At the r2SCAN on HSE06 geometries level, Al on Si's site next to N on O's site in HfSiO4 (I41/amd) (charge +1, spin 1/2, about C1 symmetry, nucleus: Hf with 8 O at 2.04 to 2.42 Å, 3.32 Å from the atom with the most spin) (remark: this charge is never the stable one; the isotropic part lacks core polarization) shows a ¹⁷⁷Hf Fermi contact hyperfine interaction of 7.84 MHz and a ¹⁷⁷Hf dipolar HFC A_dip (A∥ = A_iso + 2A_dip) of 1.15 MHz.

According to r²SCAN, an In atom (bonded to 4 O; 2.79 Å from the defect) at interstitial H (charge -1; as a hydroxyl; nearest metals In at 2.4 Å, In at 2.7 Å, In at 2.8 Å, In at 2.8 Å and Zn at 3.2 Å) in amorphous In-Zn oxide (In:Zn = 5:1) (remark: such values missed their lab check, which had only other elements; a learned potential made the glass; it may ionize in a larger cell; metals trap two of the electrons, and in HSE06 such forms are almost never as stable as charge +1; includes a lasting rearrangement of the glass) has a C_Q(¹¹⁵In) of 418 MHz and a quadrupolar asymmetry parameter ηQ of 0.57.

At the r2SCAN on r2SCAN+rVV10 geometries level, a surface Cl atom (bonded to Al; accepting an H bond from O; 0.2 Å below the adsorbate-free surface's top heavy atom) beside the adsorbed product of the step O-H* + SiH(NMe2)3 → O-SiH(NMe2)2* + HNMe2 on chlorinated alpha-Al₂O₃ (0001) with 5.1 terminal Cl per nm² plus 5.1 bridging OH per nm² (at a coverage of 0.73/nm²) (remark: the product may have lower forms) shows a ground-state q_Bader(Cl) of -0.74 e and a Q_Bader of Cl (final state, incl. core-hole charge) of 0.01 e.

According to r²SCAN, thallium-doped 4H-SiC (P6_3mc) containing 3.0×10²¹ cm⁻³ of substitutional Tl_C (6.25% of that sublattice) (ordered array of neutral impurities on hexagonal (h) sites, 4 nearest-neighbor Si, pure host's r2SCAN lattice, local symmetry 3m, spin-orbit coupling neglected) (remark: not checked against measurements; the structure may be peculiar to so small a cell; another form is close in energy, and other methods may prefer it) has a mean energy of the Tl p level in the conduction band above the valence band edge of 3.22 eV, a bottom of the Tl p level in the conduction band (above the valence band edge) of 2.97 eV, a maximum energy of the Tl p level in the conduction band, relative to the valence band maximum of 3.65 eV, a filling fraction of the Tl p level lying in the CB of 0.0 % and a share on Tl of the Tl p level in the conduction band of 34 %.

At the rev-vdW-DF2 level, the reaction Rh(MeCp)(chd)* → Rh(MeCp)* + chd* on Rh(100) (chd: 1,3-cyclohexadiene) (remark: this method missed its lab check; an adsorbed state has a lower form, perhaps behind a barrier; the path may rise further; only an estimate, as no saddle converged) shows a barrier height from the adsorbed reactant to the transition state of 0.55 eV.

At the DD-PBE0 on HSE06 geometries level, a Mo substitutional on In next to a vacancy on the In sublattice (Mo_In–V_In) in bixbyite In₂O₃ (charge +1, spin 1/2, on the In site with 6 O at a mean 2.18 Å and the In site with 6 O at a mean 2.19 Å, about C1 symmetry, nucleus: Mo with 6 O at 1.75 to 2.20 Å, part of the defect, 5.45 Å from the atom with the most spin) (remark: not checked against measurements; this charge is never the stable one) shows a molybdenum-95 NQCC of -6.90 MHz.

At the rev-vdW-DF2 level, splitting of SiH(CH₃)₃* into SiH(CH₃)₂* and CH₃* on the (0001) face of ruthenium with preadsorbed chlorine at 5.9 × 10¹⁴ cm⁻² (1.02 nm² surface supercell) (remark: this method missed its lab check on clean surfaces' barriers; the barrier may be too high, as the path starts above the reactants' lowest state; only an estimate, as no saddle converged; the clean surface's value is doubtful) shows a transition-state energy relative to that on the clean surface, both referenced to the gas phase of -0.37 eV.

According to HSE06 on r2SCAN geometries, an O atom (bonded to 3 In and 1 Zn at 1.98 to 2.34 Å) in amorphous InZnO_x (In/Zn = 2/1) (no defects, quench #3) (remark: such values missed their lab check; a learned potential made the glass) has a ¹⁷O quadrupolar coupling constant C_Q of -2.07 MHz.

At the LAK ΔSCF on r2SCAN geometries level, an O atom (neighbours Zn at 1.96 Å (which has 4 O), Zn at 1.99 Å (3 O), Zn at 2.05 Å (4 O), In at 2.08 Å (6 O); 2.52 Å from the defect) at an O vacancy with one H 2.1 Å away (charge -1; as H on metal; the missing O was bonded to 2 Ga and 1 Zn; the metals nearest to the vacant site are Ga at 1.4 Å, Ga at 1.4 Å, Zn at 2.1 Å, In at 3.1 Å and Zn at 3.1 Å) in amorphous In-Ga-Zn oxide (In:Ga:Zn = 1:1:2) (remark: not checked against measurements; a learned potential made the glass; metals trap two of the electrons, and in HSE06 such forms are almost never as stable as charge +1; without the cell's charged background, about 0.2 eV higher per unit of positive charge) shows an EB(O 1s) − ⟨EB(O 1s, defect-free film)⟩ of -1.02 eV.

At the rev-vdW-DF2 level, the band of the C-C stretch of CH3 bonded to C (mixed with the bend of CH bonded to two C and two Mo; C-C stretch of C bonded to three C and Mo; one mode per cell) at the reacting site after the step Pt(MeCp)Me3 → Pt(MeCp)Me2* + Me* on bare Mo(110) (1.1 nm² cell) (remark: other bonds also changed, which the equation doesn't show; the product may have lower forms) shows a mean bond length ⟨r⟩ of the stretching bonds of 1.503 Å.

According to r2SCAN+rVV10, the band of the Si-O stretch of O bonded to Hf and Si (one mode per cell) at the reacting site before the step O-Hf(C5H5)(OH)2* + H2O → O-Hf(OH)3* + CpH (earlier: HfCp(NMe2)3 binds at O-H and loses NMe2 as HNMe2, then H2O replaces the grafted group's NMe2 with OH, releasing HNMe2 (twice)) on α-cristobalite SiO₂(101) with a single-silanol density of 4.9 nm⁻² (1.6 nm² supercell) has a mean bond length ⟨r⟩ of the stretching bonds of 1.599 Å, a Cartesian force constant of the bonded pair projected onto the bond axis of 28.2 eV/Å² and a relative contribution of the named vibration to the band of 56 %.

At the r²SCAN level, an O atom (bonded to 2 In and 1 Ga; 2.98 Å from the defect) at interstitial H (charge -1; as H on metal; nearest metals In at 1.8 Å, Ga at 2.4 Å, Ga at 2.9 Å, In at 2.9 Å and Zn at 3.0 Å) in amorphous indium gallium zinc oxide with an atomic ratio of In:Ga:Zn = 3:2:1 (remark: not checked against measurements; a learned potential made the glass; usually not the lowest form at this charge; without the cell's charged background, about 0.2 eV higher per unit of positive charge; with the core hole its sign may differ) shows an initial-state O 1s core-level binding energy shift relative to the O average in the defect-free film of -0.85 eV and an initial-state contribution to the O 1s binding energy shift, referenced to the same atom with no defect present of -0.05 eV.

According to LAK on r2SCAN geometries, a Ga atom (neighbours O at 1.79, 1.83, 1.89 and 1.94 Å; nearest metal Zn at 2.89 Å; 6.19 Å from the defect) at an O vacancy holding one H (charge 0; as H on metal; the missing O was bonded to 1 Ga and 2 Zn; nearest metals Ga at 1.7 Å, Zn at 2.8 Å, Zn at 2.8 Å, In at 3.0 Å and In at 3.6 Å) in amorphous InGaZnO₄ with a low mass density of 4.75 g cm⁻³ (remark: not checked against measurements; a learned potential made the glass; the isotropic part lacks core polarization; this form is never the stable one in HSE06) has an isotropic hyperfine coupling a_iso of gallium-69 of 87.7 MHz, a gallium-69 principal hyperfine value of least magnitude of 84.2 MHz, a ⁶⁹Ga hyperfine principal value (intermediate in magnitude) of 85.0 MHz and a largest-magnitude ⁶⁹Ga A-tensor principal component of 93.7 MHz.

According to r2SCAN+rVV10, the reaction HF(g) → F(surface) + 1/2 H2(g) on W(110), with half a layer of O in threefold hollows (2×1), after adsorbing 3.5 F per nm² (1.13 nm² cell) (remark: this method missed its lab check) has an integral reaction energy at this coverage, averaged from zero coverage of -1.27 eV.

At the HSE level, O on Se's site in rock-salt PbSe (Fm-3m) shows a nearest-neighbour O–Pb distance, charge state 0 of 2.29 Å and an off-center displacement of O (charge state 0) of 0.78 Å.

At the HSE06 ΔSCF on r2SCAN+rVV10 geometries level, an N atom (in C6H18N3Sn; bonded to 2 C and Sn) of reacted Sn(NMe2)4 (split into C6H18N3Sn (on In) and C2H6N (on P)) on bare InP(110) (coverage 0.68 per nm²) (remark: its lab check passed, but had no case like this; other products may be lower) shows a N 1s core-level binding energy (CLBE, from the surface's pre-adsorption vacuum level, aligned to one measured peak) of 402.18 eV.

According to HSE, a W substitutional on Hf next to a vacancy on the O sublattice (W_Hf–V_O) in monoclinic HfO₂ (P2₁/c) (charge 0, spin 1, on the O site with 4 Hf at a mean 2.20 Å, about C1 symmetry, nucleus: Hf with 6 O at 2.06 to 2.19 Å, 3.32 Å from the atom with the most spin) (remark: hardly checked against measurements for such a metal; the isotropic part lacks core polarization) has a ¹⁷⁷Hf Fermi contact hyperfine interaction of -16.4 MHz and a ¹⁷⁷Hf dipolar HFC A_dip (A∥ = A_iso + 2A_dip) of -0.96 MHz.

According to r2SCAN-D4/SMD//B3LYP-D4, cleavage of the SiF₂-Si back bond (the Si-Si bond) by aqueous OH⁻ and N(CH₃)₄⁺ on an edge of a ten-atom Si cluster capped with H, representing a Si(100) face (3 extra explicit H2O, [preassociated etchant] = 1 M, associative mechanism) (remark: this method missed its lab check) has a ΔG(separated reactants → reactant complex) at 25 °C of 28.2 kJ/mol, a ΔG(INT1, adduct) at 25 °C relative to separated reactants of -51.9 kJ/mol, a Gibbs energy change from the separated reactants to transition state 2 (Si–Si bond scission) at 25 °C of -31.9 kJ/mol, a relative free energy of the bond-cleaved second intermediate bearing a new group on its center (25 °C, sum of isolated reactants set to zero) of -45.4 kJ/mol, a free energy of the H-transfer transition state TS3 relative to the isolated reactants at 25 °C of -52.3 kJ/mol and a G(product complex) − G(separated reactants) at 25 °C of -145.6 kJ/mol.

At the BEEF-vdW on rev-vdW-DF2 geometries level, an ordered monolayer of the sulfonic acid C4H10O3S (R-SO3H → RSO3* + ½ H2, R = butyl) on adsorbate-free TiN(100) (coverage 4.48 molecules nm⁻², 2 per surface cell) (remark: not checked against measurements) shows a monolayer formation energy per molecule from the uncoated substrate and the vapor (negative values favorable) of -2.45 eV and a substrate work function before coating of 3.14 eV.

According to harmonic transition-state theory on RPBE//rev-vdW-DF2, the reaction SiH3N(CH3)2* → SiH2N(CH3)2* + H* on Si-terminated C54-TiSi2(111) precovered with 8.8 Br per nm² (1.36 nm² cell) (remark: the layer has a lower arrangement that the search missed; the surface itself rearranges; the search may have missed a lower arrangement of the layer; may include a further rebuilding of the surface; the layer is metastable; may be too fast, as any rise to the separated fragments isn't counted) has a common logarithm of the reaction probability per surface collision from the gas phase at 300 °C, layer blocking not included of -22.5.

According to rev-vdW-DF2 on r2SCAN+rVV10 geometries, one CO₂ molecule on a suspended h-BN monolayer with an H-passivated 13-atom hole (three rings sharing one B), one H on each of its 9 rim atoms (remark: r2SCAN+rVV10 missed its lab check on the few such cases measured) has an E(physisorbed system) − E(clean surface) − E(free adsorbate) of -0.218 eV.

According to r²SCAN, a Ge substitutional on Al next to a Ti substitutional on Al (Ge_Al–Ti_Al) in AlN (most stable configuration of each charge state) (remark: its two charges lie on unlike sites or axes; not checked against measurements) has a (-/+) CTL above the VBM of 3.75 eV, a linear pressure coefficient of ε(+1/-1) − E_VBM of 18 meV/GPa and a rate of change with pressure of EC − ET for the (+1/-1) level of 24 meV/GPa.

According to HSE, interstitial C near the interface of Al2O3 on 4H-SiC(0001) (1.1 Å into the amorphous Al2O3 from interface 1, the Si face, (0001), of 4H-SiC against Al2O3, bonded to 1 Al + 2 O at charge +2, bonded to 3 Al + 1 O at charge -2) (remark: one site in one model) has a net spin magnetic moment in charge state +1 of 1 μB, a shortest bond length of the C atom, to O, charge state +1 of 1.169 Å, an intrinsic atomic orbital charge, C atom, q = +1 of 0.05 e and a Hirshfeld spin population of the most spin-polarized atom, C, charge state +1 of 0.35 μB.

At the RPBE//rev-vdW-DF2 level, AlH₂(N(CH₃)₃)(a) → AlH(N(CH₃)₃)(a) + H(a) on RuAl (110) with Al/Ru termination shows a barrier height from the adsorbed reactant to the transition state of 0.00 eV.